Simulation summary

* reaction Ir(cod)(Cp)* → Ir(cyclo[CCH2CH2CHCHCH2CH2CH])(Cp)* + H* on Ir(211) precovered with 1.6 (Cp) per nm², 1.82 nm² cell, cod: 1,5-cyclooctadiene: rev-vdW-DF2 (remark: this method missed its lab check on clean surfaces' barriers; the barrier may be far too high, as the path may not begin at the reactant's lowest pose; the clean surface was searched harder than the layer) energy of the transition state less that on the clean surface, both relative to the gas 0.69 eV
* hydroxylated α-cristobalite SiO$_{2}$(101) surface with a single-silanol density of 4.9 OH/nm², etch step (*O)2(*S)SiF + HF(g) + NH3(g) → (*O)(*S)SiF2 + *OH + NH3(g) (HF breaking the Si-O back bond, with NH3 as the proton's relay; S in place of one of the site's O neighbours), simulation cell with a 1.63 nm² cross-section parallel to the surface: r2SCAN+rVV10 zero-point correction to the reaction energy (from the separated reactants to the separated products) 0.09 eV
* amorphous mixed oxide of indium, gallium and zinc in the atomic proportions 1:1:4, Zn atom (bonded to 4 O; 3.81 Å from the defect) at an O vacancy holding two H (charge +2; as one H on metal and a hydroxyl; the missing O was bonded to 1 In, 1 Ga and 2 Zn; nearest metals Ga at 1.9 Å, Zn at 2.0 Å, In at 2.6 Å, Ga at 3.3 Å and Zn at 3.5 Å): LAK on r2SCAN geometries (remark: such values missed their lab check; a learned potential made the glass; the structure isn't a minimum in HSE06) quadrupole coupling C_Q of ⁶⁷Zn -25.0 MHz
* gaseous Ni(C2H4), name: (ethylene)nickel: binary-encounter-Bethe (BEB) theory on Hartree-Fock orbitals with an ωB97M-V threshold (remark: not checked against measurements; its ionization threshold is unsure) total electron-impact ionization cross section at 8 eV 0.258 Å², total electron-impact ionization cross section at 10 eV 0.783 Å², total electron-impact ionization cross section at 12 eV 1.29 Å², total electron-impact ionization cross section at 15 eV 2.26 Å², total electron-impact ionization cross section at 20 eV 3.90 Å², total electron-impact ionization cross section at 30 eV 6.37 Å²
* Os (osmium) in P6$_{3}$/mmc, freestanding 0.65-nm-thick (0001)-oriented thin film, 3 atomic planes, ordered array of 7.7 H adatoms per nm² on the upper surface: PBEsol on rescaled r2SCAN geometries (remark: this method missed its lab check on elements' work functions) work function (mean of the top and bottom faces) 5.27 eV
* amorphous mixed oxide of indium, gallium and zinc in the atomic proportions 3:1:2, metal with a share of the trapped electrons at an O vacancy (charge 0): HSE06 on r2SCAN geometries (remark: such values missed their lab check, which had only other elements; a learned potential made the glass; some sites may ionize in a larger cell; some sites include a lasting rearrangement of the glass) size of the quadrupole coupling C_Q of ¹¹⁵In (mean over 31 sites where that is In) 247 MHz, size of the quadrupole coupling C_Q of ¹¹⁵In (lowest of 31 sites where that is In) 104 MHz, size of the quadrupole coupling C_Q of ¹¹⁵In (highest of 31 sites where that is In) 593 MHz, scatter (1σ) of the size of the quadrupole coupling C_Q of ¹¹⁵In (over 31 sites where that is In) 111 MHz, size of the quadrupole coupling C_Q of ¹¹⁵In (mean over the 6 sites where it's bonded to 3 O) 330 MHz, size of the quadrupole coupling C_Q of ¹¹⁵In (mean over the 14 sites where it's bonded to 4 O) 251 MHz
* monoclinic HfO2 in P21/c, Ca on Hf's site, charge -1, spin 1/2, about C1 symmetry, nucleus: O with 3 Hf at 2.04 to 2.19 Å, 2.74 Å from the atom with the most spin: HSE06 (remark: this charge is never the stable one) principal ¹⁷O hyperfine value (smallest in size) -1.34 MHz, principal ¹⁷O hyperfine value (middle in size) -1.75 MHz, principal ¹⁷O hyperfine value (largest in size) -24.8 MHz, core-polarization part of the isotropic ¹⁷O hyperfine coupling 6.42 MHz
* quartz-type germanium dioxide, Mn$_{Ge}$: HSE06 (remark: this method missed its lab check on levels) emission width at 300 K (hole capture at charge -1) 0.77 eV
* bare Ru(0001), gain peak (mostly the C-H stretch of CH3 bonded to N; the lower in wavenumber of 2 such) in the infrared difference spectrum (after less before, reacting groups only, field normal to the surface, 20 cm-1 line width) of the step Hf(NMe2)4 → Hf(NMe2)3* + NMe2*, 1.0 nm² cell: r2SCAN+rVV10 (remark: not checked against measurements; the product may have lower forms) infrared intensity gained (per cell, as that of one line of the same height) 87 km/mol
* amorphous In-Zn oxide (In:Zn = 1:2), In atom (bonded to 6 O; to 5 O without the defect; 2.88 Å from the defect) at interstitial H (charge +1; as a hydroxyl; nearest metals Zn at 2.5 Å, Zn at 2.5 Å, Zn at 2.7 Å, Zn at 2.7 Å and In at 2.8 Å): LAK on r2SCAN geometries (remark: such values missed their lab check, which had only other elements; a learned potential made the glass) quadrupole coupling C_Q of ¹¹⁵In 262 MHz
* a shorted capacitor of polar (Pca21) Hf0.5Zr0.5O2 (001) between Ti-ended TiN(111) electrodes, 8 cation planes thick, ordered alloy, rock-salt TiN strained to fit the film, abrupt single-domain model, polarization counted from cubic fluorite, with Zr in place of all the outermost cations at its top interface, polarized away from the top interface: PBEsol on r2SCAN+rVV10 geometries (remark: the same calculation in HSE06 missed its lab check; the film became distorted at an interface) electron barrier (interface that the polarization points away from) 0.84 eV, electron barrier (interface that the polarization points toward) 0.30 eV, hole barrier (interface that the polarization points away from) 3.17 eV, hole barrier (interface that the polarization points toward) 3.71 eV
* rhombohedral LaAlO3 in R-3c, N on O's site next to Si on Al's site, in its lowest form at each charge: HSE06 (remark: rough, as the host's stress is far from linear; not checked against measurements) lowest principal value of the elastic dipole (positive if it expands the crystal) (charge +4, Fermi level at the valence band top) 6.8 eV, middle principal value of the elastic dipole (positive if it expands the crystal) (charge +4, Fermi level at the valence band top) 17.2 eV, highest principal value of the elastic dipole (positive if it expands the crystal) (charge +4, Fermi level at the valence band top) 33.1 eV
* Ni substituting for Al at the Σ3 (111)[1-10] symmetric tilt grain boundary in CsCl-type RuAl, 1.62 solute atoms per nm²: PBEsol + Landauer transport (remark: the same calculation in r2SCAN missed its lab check on pure metals' clean boundaries; may not be converged; its magnetic state is unsure) specific resistance of one spin channel alone (spin up) 3.52 fΩ m², specific resistance of one spin channel alone (spin down) 3.52 fΩ m²
* H-Ge(111) surface with each top Ge atom singly terminated, etch step (*Ge)GeHCl2 → *GeCl + GeHCl(g) (GeHCl leaving), computational cell spanning 1.25 nm² in the surface plane: HSE06-D3(BJ)//r2SCAN+rVV10 (remark: not checked against measurements) reaction energy (to the adsorbed products, before desorption) 1.19 eV
* amorphous In-Zn oxide (In:Zn = 2:1), In atom (bonded to 5 O; 2.57 Å from the defect) at interstitial H (charge +1; as a hydroxyl; nearest metals In at 2.5 Å, In at 2.6 Å, Zn at 2.7 Å, In at 2.8 Å and Zn at 2.9 Å): LAK on r2SCAN geometries (remark: such values missed their lab check, which had only other elements; a learned potential made the glass) quadrupole coupling C_Q of ¹¹⁵In 161 MHz
* bare Co(0001) surface, ordered monolayer of the carboxylic acid C19H38O2 (R-COOH → RCOO* + ½ H2, R = octadecyl): BEEF-vdW on rev-vdW-DF2 geometries (remark: this kind of calculation missed its lab check) packing density with the lowest energy per molecule (out of 3.81, 4.76 and 5.44) 3.81 molecules/nm²
* an O vacancy with added N near the interface of monoclinic HfO2(001) on amorphous SiO2, 0.6 Å into the amorphous SiO2 from interface 1: HSE06 (remark: one site in one model) net spin moment (charge state -1) 0.00 μB, length of the N atom's shortest bond, to Si (charge state -1) 1.673 Å, intrinsic atomic orbital (IAO) charge of the N atom (charge state -1) -1.11 e
* rock salt magnesium oxide, Al$_{i}$, charge state +1, free-carrier scattering neglected: HSE06 (partly with r2SCAN force constants) + T-matrix and Boltzmann transport (remark: the same calculation in r2SCAN missed its lab check on dopants that give free carriers; the defect's scattering is probably a little low) lattice thermal conductivity at 300 K (1e17 defects/cm³) 54.8 W/(m K), lattice thermal conductivity at 300 K (1e18 defects/cm³) 54.2 W/(m K), lattice thermal conductivity at 300 K (1e19 defects/cm³) 49.3 W/(m K), lattice thermal conductivity at 300 K (1e20 defects/cm³) 30.4 W/(m K), lattice thermal conductivity at 300 K (1e21 defects/cm³) 11.6 W/(m K)
* ZrO$_{2}$($\bar{1}$11) (monoclinic), hydroxylated, 4.5 bridging OH·nm⁻², ordered monolayer of the silanetriol C8H20O3Si (O-H* + R-Si(OH)3 → O-Si(OH)2R* + H2O, R = octyl): optB88-vdW on rev-vdW-DF2 geometries (remark: this kind of calculation missed its lab check; the silanes aren't cross-linked; at one density or more, includes a rearrangement of the surface; at one density or more, protons moved, so the layer isn't quite the equation's product) packing density with the lowest energy per molecule (out of 2.25 and 4.51) 2.25 molecules/nm²
* bare hex-La$_{2}$O$_{3}$(0001), ordered monolayer of the amine C4H11N (R-NH2 → RNH2*, R = butyl), 2-molecule cell, 4.99 molecules/nm²: r2SCAN+rVV10 on rev-vdW-DF2 geometries (remark: not checked against measurements) reaction energy per molecule (from the uncoated surface and the gas, negative if favourable) -0.88 eV
* 4H-SiC in P63mc, P on Si's site next to a vacancy of Si, on the hexagonal site of Si and the quasi-cubic site of Si, net spin 1 μB at charge -2 and 0 μB at charge -3: HISS mass-weighted displacement ΔQ between the charge states (-2/-3) 0.77 amu^½ Å, largest displacement of an atom between the charge states (-2/-3) 0.07 Å
* displacement of 2 H$_{2}$O from aqueous [Cd(C$_{2}$O$_{4}$)(H$_{2}$O)$_{4}$] by C$_{2}$O$_{4}$²⁻ to form [Cd(C$_{2}$O$_{4}$)$_{2}$(H$_{2}$O)$_{2}$]²⁻, ligand, in any protonation state: oxalate: ωB97M-V/SMD//B3LYP-D4 with no outer waters (remark: this method missed its lab check; the method's mean absolute error on like measurements is 9.3 log units) log10 of the binding constant at 25 °C 9.4, standard Gibbs energy of reaction at 25 °C -53.9 kJ/mol
* monolayer boron phosphide on a polar monolayer of α-In2Se3-type Ga2S3, 2×2 on √3×√3 cells, rotated by 30°, the polar layer strained to fit, the polar layer's dipole towards boron phosphide, which lies on its fourfold side: HSE06-D3(BJ) on r2SCAN+rVV10 geometries (remark: not checked against measurements) electrostatic potential step (vacuum above minus below) 1.608 V
* GaAs in F-43m, Au on Ga's site at the Ga core of the Frank partial of vacancy type, Burgers vector 1/3⟨111⟩, line along ⟨110⟩, fault plane (111), lowest core structure found, one defect per 16.0 Å of line: HSE06 on r2SCAN geometries (remark: not checked against measurements) most stable charge state (at the core, Fermi level at mid-gap) 0.00 e, most stable charge state (in the bulk, Fermi level at mid-gap) -1 e, transition level above the bulk valence band (0/-2, at the core) 1.01 eV, transition level above the bulk valence band (+1/0, in the bulk) 0.02 eV, transition level above the bulk valence band (0/-1, in the bulk) 0.36 eV, transition level above the bulk valence band (-1/-2, in the bulk) 0.70 eV